Formula & Space group & expt. & Theory & Calculated density [g/cm^3] \\
\hline
cadmium iodate & No. 14 & Cd(IO3)2 (phase not stated): density 6.43 g/cm³ (298 K) & r²SCAN+D4 & 5.75 \\